First-principles data

HSE06 (VASP, on relaxed structures, hybrid on mesh: True) gives Si hopping along Si⁰-Si²⁺-O at a Si(001)/SiO2 interface, model A (entry 20: Si-Si 2.36 Å, Si-O-Si 139°) an E_form vs. the atom in crystalline Si of 4.15 eV.